aluminium monotelluride (space group R-3m, rhombohedral), +1.5% biaxial strain in the (0001) plane by GW (G0W0 from PBEsol) => calculated smallest direct gap 2.028 eV
Na2SrSnBr6 (space group R3) by vdW-DF => E_form -1.89 eV atom⁻¹
Ba2AuP (space group Fm-3m) by PBEsol => average volume per atom 28.9 A^3/atom
Mo2CrMn3 (space group R-3m, rhombohedral) by HSE06 => lowest ω_opt(Γ) (< 0 if imaginary) 90.52 cm^-1
IrCuAl2 (space group Fm-3m, cubic) by HSE06 => average volume per atom 13.4 A^3/atom
RhNiAg4 (space group Pmmm, orthorhombic) by SevenNet-0 (machine-learned potential) => lowest ω_opt(Γ) (< 0 if imaginary) 33.35 cm^-1
LaNb2Ru3 (space group P4/mmm), +1.6% biaxial strain in the (100) plane by vdW-DF3-opt2 => calculated band gap Eg 0.00 eV
MnPd5 (space group P-62m), +2.25% shear strain between [1-100] and [11-20] by PBEsol (remark: not the ground state) => magnetic moment 0.83 μB/atom
aluminium nitride (space group Fm-3m, cubic), -1.5% biaxial strain in the (111) plane, other dimensions held by PBEsol => strain-induced change in total energy 8.933 meV per atom, average in-plane stress (σxx + σyy)/2 (tensile > 0) -11.74 GPa
Re3Ga (space group Fm-3m), on the lattice of Mn3Ga by r2SCAN (remark: doubtful) => lowest ω_opt(Γ) (< 0 if imaginary) 60.79 cm^-1
K3NaMoWO8 (space group P3m1, trigonal), +1% uniaxial strain along [11-20] by SOGGA (remark: doubtful: the cells may differ in a second way, such as a distortion that only some of them made, so their differences needn't come from the stated change) => calculated band gap Eg 4.58 eV
CuInSn (space group P63mc) by r2SCAN => average volume per atom 21.6 A^3/atom
Nb2CuSn (space group P4/mmm, tetragonal) by PBEsol => density of states within about 0.2 eV of the Fermi energy 0.425 states/eV per atom, arithmetic mean of the Voigt and Reuss shear moduli 40.76 GPa, modulus of elasticity (Hill average) 113.0 GPa, stiffness matrix element C11 191.2 GPa, stiffness matrix element C12 189.5 GPa, stiffness matrix element C13 120.0 GPa
Pt5AlP (space group P4/mmm) by r2SCAN => electrical resistivity at 300 K 20.8 micro-ohm cm
MoNbCu3Al3 (space group P4mm) by r2SCAN => average volume per atom 14.2 A^3/atom
Sc6In4GaSn (space group I4/mmm, tetragonal) by LDA (remark: doubtful: it includes the strain energy of another functional's geometry) => E_form -0.55 eV atom⁻¹